[optB88-vdW] Ca6Sc2N2BiSb3 [C2] (remark: doubtful: it includes the strain energy of another functional's geometry): alloy formation enthalpy from the Immm parent compounds Ca3ScNSb2 and Ca3ScNBi2 = 0.880 meV/atom